DFT results

HSE06@PBE gives the (1 0 0) ordered Hf0.5Zr0.5O2 surface (I-4m2, No. 119) (6.0 Å thick film) a theoretical smallest direct gap of 5.809 eV.

GGA-PBEsol gives a thin (001)-oriented layer of PbF2 (lead(II) fluoride) (with a thickness of about 8 Å) an electron affinity of 2.07 eV.